According to PBEsol on r2SCAN+rVV10 geometries, a Pca2_1 ZrO2 (001) slab in vacuum (6 cation layers) (polar axis [001], 2 × (O → NH) per side per 27 Å², surfaces named by the polarization before relaxation) (remark: not checked against measurements) has a parent-crystal ΔE vs. bulk monoclinic (P21/c) of 52.3 meV per cation.